DFT results

ordered Hf<sub>0.5</sub>Zr<sub>0.5</sub>O<sub>2</sub> (space group No. 14) | GGA-PBE (remark: doubtful: it includes the strain energy of another functional's geometry) | energy relative to the Pmmn structure: -20.94 meV/atom
tantalum oxide (Ta<sub>2</sub>O<sub>5</sub>) (space group No. 55) | GGA-PBEsol | energy relative to the Pmmn structure: 94.33 meV/atom